Calculated properties

compound & symmetry & functional & VB1–VB2 splitting [eV] \\
\hline
α-CsReO4 & I41/amd & r²SCAN & 0.00 \\
ordered InGa$_{0.5}$Al$_{0.5}$Se$_{3}$ & C2/c & r²SCAN+rVV10 & 0.01 \\
C13H14ClNO2S2 & P21 & r²SCAN+rVV10 & 0.00 \\
BiTeCl & P6$_{3}$mc & r²SCAN+rVV10 & 0.45 \\